compound	system	functional	remark	transition-state energy relative to that on the clean surface, both referenced to the gas phase [eV]
reaction MoCp(CO)2(NO)* + O* → MoCp(CO)(NO)* + CO2* on Mo(321) precovered with 10.8 O per nm²	1.67 nm² cell	r²SCAN+rVV10//rev-vdW-DF2	the same calculation in rev-vdW-DF2 missed its lab check on clean surfaces' barriers; the barrier may be too high, as the path starts above the reactants' lowest state; the layer rearranges into a higher form than its reference, and a lower one may exist; the clean surface's cell may differ in width; the clean surface's value is doubtful	4.52
the reaction Rh(acac)(cod)* → Rh(CH3C(O)CHC(CH2)O)(cod)* + H* on Rh(211) precovered with 11.2 B per nm²	1.78 nm² cell, acac: acetylacetonate, cod: 1,5-cyclooctadiene	optB88-vdW//rev-vdW-DF2	the same calculation in rev-vdW-DF2 missed its lab check on clean surfaces' barriers; the surface itself rearranges; the clean surface was searched harder than the layer; it binds differently on the clean surface	0.45
oxygen-assisted activation HCl* + O* → OH* + Cl* on Ru(0001) precovered with 9.8 O per nm²	1.02 nm² cell	r²SCAN+rVV10//rev-vdW-DF2	the same calculation in rev-vdW-DF2 missed its lab check on clean surfaces' barriers; the clean surface's value is doubtful	0.84
the reaction H2* → 2 H* on Ir(211) precovered with 14.6 F per nm²	1.09 nm² cell	optB88-vdW//rev-vdW-DF2	the same calculation in rev-vdW-DF2 missed its lab check on clean surfaces' barriers; the layer has a lower arrangement that the search missed; the layer rearranges into a higher form than its reference, and a lower one may exist; getting through the layer probably has a higher barrier; the clean surface's value is doubtful; it binds differently on the clean surface	0.20